{"compound": "HfTiNbVO8", "space_group": "Pm", "method": "r2SCAN meta-GGA", "remark": "doubtful: it includes the strain energy of another functional's geometry", "energy of mixing ΔE_mix (reference states: HfTi₂VO₈ and HfNb₂VO₈, both in space group P2/m) [meV per atom]": -10.69}